Calculated properties

compound  symmetry  system  theory  remark  result
ZnMg3Te4  #215  -  HSE  -  ρ 4.136 g/cc; avg. NN distance r_NN 2.726 Å; a-axis length 6.386 Å; mean Zn-site bond distance (CN = 4) 2.687 Å
FeCoB2  #38  -  r²SCAN  -  volume 7.8 Å³/atom
Mg4HgO5  I4/m  -  HSE  -  computed energy band gap 2.13 eV
AgRh2Ca2  #71  -  r2SCAN+SOC  -  volume 21.0 Å³/atom
In3P2As  #44  -  PET-MAD-S 1.6 (machine-learned potential)  -  formation energy per atom -0.38 eV/atom
PbRh4Y4Si3  #107  -  GGA-PBEsol  -  average DOS within approximately ±0.4 eV of the Fermi level 0.694 states/eV per atom
CaLaPd2Sb2  P-3m1  on the lattice of BaLaPd2Sb2  HSE  -  computed energy band gap 0.00 eV
VTi3O6  #146  -  PET-OMat-S (machine-learned potential)  -  transverse wave speed c_T in a polycrystalline solid 3.898 km/s; Debye temperature Θ_D from the average sound velocity 590.8 K
CdZnTe2  R3m  -  BEEF-vdW  -  formation energy per atom -0.45 eV/atom
BaSrAuAs  F-43m  -  PET-MAD-S 1.6 (machine-learned potential)  -  formation energy per atom -1.11 eV/atom
HgScAu2Si2  P-6m2  +1.5% biaxial strain in the (0001) plane  HSE  without LO-TO splitting  highest optical phonon frequency at Γ 311 cm⁻¹
Tl2PdHgCl6  C2/m  -  mBEEF  -  computed energy band gap 1.77 eV
stannite-type SnHgCu2Te4  -  -  PET-OMAD-S (machine-learned potential)  -  polycrystalline shear modulus in the Voigt-Reuss-Hill approximation 16.66 GPa; polycrystalline Young's modulus (Hill) 44.84 GPa; c11 61.69 GPa; c12 43.04 GPa; c13 41.32 GPa; c33 61.41 GPa
Li2GeO3  Cc  -  r²SCAN  -  electron band mass 0.51 m₀
AgKF2  #194  biaxially strained by -3% in the (11-20) plane  GGA-PBEsol  -  volume 15.8 Å³/atom
Ni2LaMgP2  #164  biaxially strained by -1% in the (11-20) plane  r²SCAN  -  lowest zone-centre optic mode frequency (negative when imaginary) 117.5 cm⁻¹
RuMo2Al  Ama2  -  WC  -  average DOS within approximately ±0.2 eV of the Fermi level 0.760 states/eV per atom
LuInNb2O8  Cm  -  MACE-MPA-0 (machine-learned potential)  -  compression modulus 133 GPa
Hg4Br3Cl3I2  #42  -  r2SCAN+D3(BJ)  -  formation energy per atom -0.69 eV/atom
NaICl6  #148  -  GGA-PBEsol  -  orientationally averaged electronic relative permittivity ε_r,∞ 3.860; n_avg (long-wavelength limit, mean over directions) 1.965; Δn (n_e − n_o) -0.035
BiAl2Ga2Sb3  #5  -  GGA-PBEsol  doubtful: the gap is so narrow that the bands may be inverted  hole eff. mass (directional harmonic avg.) 0.048 m₀
TiZnO3  #36  -  rigid-ion Morse (force field)  doubtful: it relaxed to a cell whose proportions differ from the given one's by over 8%  compression modulus 180 GPa
SnNi  #194  -  SOGGA  -  lowest zone-centre optic mode frequency (negative when imaginary) 143.1 cm⁻¹
As3BN4  #215  constrained to the In3BN4 lattice  SOGGA  -  computed energy band gap 0.00 eV
HfS2  #186  -  optB88-vdW  -  volume 22.1 Å³/atom
SnHf2  #139  -  HSE12s  -  computed energy band gap 0.00 eV
AlMnTe  #216  constrained to the MnRhTe lattice  GGA-PBEsol  -  avg. NN distance r_NN 2.624 Å; mean Al-site bond distance (CN = 8) 2.624 Å
AuNbTi  #129  ε = +2.4% along [100], all other strain components zero  GGA-PBEsol  without LO-TO splitting  highest optical phonon frequency at Γ 239 cm⁻¹
pyrochlore-type Sc2Si2O7  -  -  HSE  -  computed energy band gap 5.71 eV
CoCu2In2  P3m1  -  PET-OMat-S (machine-learned potential)  -  c44 43.46 GPa; ν (Hill average) 0.359; polycrystalline longitudinal sound velocity 4.005 km/s; transverse wave speed c_T in a polycrystalline solid 1.878 km/s; Debye temperature Θ_D from the average sound velocity 246.6 K
PbCs2ClI2Br3  #42  -  GGA-PBEsol  doubtful: the cell and its end members may not have kept one structure  mixing energy relative to Cs2PbClBr5 and Cs2PbClI5 in the I4mm structure 1.928 meV/atom
AlIr2Sr2Si  #99  -  SCAN  -  computed energy band gap 0.00 eV